Calculations on one Cl atom replacing one O atom in a-InGaZnO4 at a reduced density of 5.24 g/cm³ (O site, first shell in the undefected cell: 2 Zn at 2.02, 2.04 Å + 2 In at 2.22, 2.23 Å) with HSE06 (relaxed in HSE06) (remark: a learned potential made the glass; not checked against measurements; one site in one model) yield a ΔE_rxn of O vacancy filling (½Cl2 reference, charge 0 → +1, E_F = E_C, negative when favored) of -2.61 eV and a ΔE_rxn of O vacancy filling (½Cl2 reference, charge +2 → +1, E_F = E_C, negative when favored) of -2.87 eV.